| Formula | Space group | Case | Method | Remark | Result |
|---|---|---|---|---|---|
| Ba2H2Te (100) | No. 139 | 13.0 Å film | LDA | - | electron affinity 2.1 eV |
| Ba2MgO6Sb | No. 225 | As_Sb defect, 1 in 4 | HSE06 | - | density of states within about 0.4 eV of the Fermi level 0.521 states/eV per atom |
| AgInPtSc (110) | No. 216 | 4.7 Å film | r2SCAN | - | density of states within about 0.2 eV of the Fermi level 0.667 states/eV per atom |
| titanium aluminium carbide 312 (Ti3AlC2) | No. 194 | Mg_Ti defect (6-fold site), 1 in 24 | PET-OMat-S (machine-learned potential) | - | substitution energy 3.6 eV |
| MnAl | P4/mmm | (101) surface, 12.8 Å film | HSE06 | doubtful: it includes the strain energy of another functional's geometry | surface energy 1.2 J/m² |
| In2ScZr9 | No. 123 | Sn_In defect, 1 in 4 | HSE06 | - | density of states within about 0.4 eV of the Fermi level 0.844 states/eV per atom |
| AlInN8Sc6 | No. 8 | V_Sc (q = 0) defect (site 5 of 6), 32-atom cell, from the pure elements | HSE06 | doubtful: it includes the strain energy of another functional's geometry | formation energy 11.5 eV |
| MgNbZn2 (110) | No. 123 | 8.3 Å film | r2SCAN | - | mean distance to the nearest neighbour 2.751 Å; distance between the film's outermost nuclei 6.902 Å; shortest distance between two atoms 2.704 Å |